First-principles data

| Compound | Space group | System | Functional | Remark | Huang-Rhys parameter for charge state +3, from the relaxed geometry of charge state +2 | Accepting-mode phonon energy ħΩ for charge state +3, along the +3/+2 configuration coordinate [meV] | Accepting-mode phonon energy ħΩ for charge state +2, along the +3/+2 configuration coordinate [meV] |
|---|---|---|---|---|---|---|---|
| wurtzite ZnO | P63mc | As on O's site, net spin 0 μB at charge +3 and 1 μB at charge +2 | HISS | it has rearranged away from the named sites; the same atoms are lower as another defect; a lower electronic state was found; one charge is never the lowest (negative U); one vibration describes it poorly; such values missed their lab check | 63 | 31 | 23 |